Calculated properties

## Cs2HgSnSe4 [P-1]
r2SCAN+rVV10 results
volumetric mass density: 5.17 g/cm3
cohesive energy: 2.95 eV per atom

## NaLiZn2Ga2Si6S6 [C2/m]
r2SCAN+rVV10 results
volumetric mass density: 2.97 g/cm3
energy above the lowest-energy combination of other phases: 46 meV/atom
cohesive energy: 3.99 eV per atom

## CaAl2Te4 [R-3m]
r2SCAN+rVV10 results
volumetric mass density: 4.39 g/cm3
energy above the lowest-energy combination of other phases: 68 meV/atom
cohesive energy: 3.67 eV per atom

## Ru2PS3 [P21]
DFT (PBEsol) results
volumetric mass density: 6.22 g/cm3
energy above the lowest-energy combination of other phases: 142 meV/atom
electronic density of states at the Fermi level N(EF): 0.47 per eV per atom

## monoclinic WO3 [P21/c]
r2SCAN+U results
volumetric mass density: 7.21 g/cm3
energy above the lowest-energy combination of other phases: -57 meV/atom
measured: density 7.16 g/cm³ (specific gravity)

## schafarzikite-type MgSb2O4
r2SCAN meta-GGA results
volumetric mass density: 5.11 g/cm3
energy above the lowest-energy combination of other phases: -53 meV/atom
cohesive energy: 4.51 eV per atom
measured: density 5.09 g/cm³

## Li4Mg24Zn8Hf3O40 [P1]
r2SCAN meta-GGA results
volumetric mass density: 5.06 g/cm3
energy above the lowest-energy combination of other phases: 97 meV/atom
cohesive energy: 5.07 eV per atom

## KSi3P2 [C2/m]
r2SCAN+rVV10 results
volumetric mass density: 2.32 g/cm3
energy above the lowest-energy combination of other phases: 5 meV/atom
cohesive energy: 4.09 eV per atom

## Ba6Ge14Si9TeO54 [P3]
r2SCAN meta-GGA results
volumetric mass density: 4.41 g/cm3
energy above the lowest-energy combination of other phases: 32 meV/atom
cohesive energy: 5.54 eV per atom

## MoRe2Al [Fm-3m]
r2SCAN meta-GGA results
volumetric mass density: 14.01 g/cm3
energy above the lowest-energy combination of other phases: 120 meV/atom
cohesive energy: 6.20 eV per atom
electronic density of states at the Fermi level N(EF): 0.53 per eV per atom

## Pb4Rh6O19 [I23]
r2SCAN meta-GGA results
volumetric mass density: 7.79 g/cm3
energy above the lowest-energy combination of other phases: 150 meV/atom
cohesive energy: 4.27 eV per atom
electronic density of states at the Fermi level N(EF): 0.41 per eV per atom

## CsPt3CdIn4 [P-4m2]
r2SCAN+rVV10 results
volumetric mass density: 9.79 g/cm3
cohesive energy: 3.91 eV per atom
electronic density of states at the Fermi level N(EF): 0.34 per eV per atom